Simulation summary

PBEsol on HSE06 geometries gives Si on Hf's site next to Ti on Hf's site in HfSiO4 in I41/amd (charge +1, spin 1/2, about C1 symmetry, nucleus: O with 2 Si at 1.65 to 1.72 Å, 2.68 Å from the atom with the most spin) a ¹⁷O Fermi contact term of -2.60 MHz, a uniaxial hyperfine constant b of the oxygen-17 nucleus (A∥ = a + 2b) of -8.24 MHz, a quadrupolar coupling constant χ of oxygen-17 of -6.56 MHz and a net spin within the atom's Voronoi cell of 0.050 electrons.
PBEsol on HSE06 geometries predicts that a Cd_Si center in α-quartz SiO2 (charge +2, spin 2, about C2 symmetry, nucleus: O with 2 Si at 1.59 to 1.63 Å, 2.49 Å from the atom with the most spin, mean of 2 alike) (remark: a lower, rearranged state exists; the ground state is unsure) has a ¹⁷O Fermi contact term of -1.15 MHz, a uniaxial hyperfine constant b of the oxygen-17 nucleus (A∥ = a + 2b) of -4.44 MHz, a quadrupolar coupling constant χ of oxygen-17 of -3.85 MHz and a net spin within the atom's Voronoi cell of 0.106 electrons.